When an O atom (bonded to 3 In and 1 Zn; 3.11 Å from the defect) at interstitial H (charge -1; as a hydroxyl; nearest metals Zn at 2.3 Å, Zn at 2.6 Å, In at 2.9 Å, In at 3.0 Å and In at 3.3 Å) in a-InGaZnO4 at a low density of 5.24 g/cm³ is calculated with DFT (r2SCAN) (remark: such values missed their lab check; a learned potential made the glass; metals trap two of the electrons, and in HSE06 such forms are almost never as stable as charge +1), the ¹⁷O QCC (C_Q) is -1.15 MHz and the EFG asymmetry parameter η is 0.65.